Computed values

Calculations on As on the Si site of a Si dangling bond with back bonds to two C and one N, near the interface of nitrided SiO2 on (11-20) 4H-SiC (depth 0.7 Å in 4H-SiC, interface 2) with r2SCAN (remark: one site in one model; one charge is only metastable; the same calculation in HSE06 missed its lab check) yield a (+1/0) charge transition level above the VBM of 4H-SiC of -0.23 eV, a (0/-1) charge transition level above the VBM of 4H-SiC of 3.47 eV, a (0/-2) charge transition level above the VBM of 4H-SiC of 3.40 eV and a (-1/-2) charge transition level above the VBM of 4H-SiC of 3.34 eV.